formula; system; theory; remark; Fermi-referenced Mo 3d5/2 XPS binding energy calibrated to a single measured peak [eV]; Mo 3d5/2 chemical shift referenced to the substrate's own Mo 3d5/2 line [eV]; Mo 3d5/2 BE shift from the substrate line (initial-state part only) [eV]; Mo 3d5/2 core-level shift from the substrate line (final-state part only) [eV]
bare Mo(110) slab; "surface Mo atom (bonded to 10 Mo, and to Br of the adsorbate; level with the adsorbate-free surface's top heavy atom; one of 3 alike) beside reacted HBr (split into Br (on Mo) and H (on Mo)), coverage 0.89 per nm²"; r2SCAN ΔSCF on r2SCAN+rVV10 geometries; other products may be lower; 227.72; -0.17; -0.02; -0.15